## 4H-SiC (space group P63mc), Mn on Si's site, 4H polytype, charge -1, spin 2, on the quasi-cubic site of Si, about Cs symmetry, nucleus: Si with 4 C at 1.83 to 1.90 Å, 3.09 Å from the atom with the most spin, mean of 2 alike, the lower in isotropic coupling's size of 2 such
DD-PBE0 on HSE06 geometries results
remark: the isotropic part lacks core polarization
²⁹Si isotropic hf coupling (Axx + Ayy + Azz)/3: -6.18 MHz
b(²⁹Si) (A∥ = a + 2b): -0.56 MHz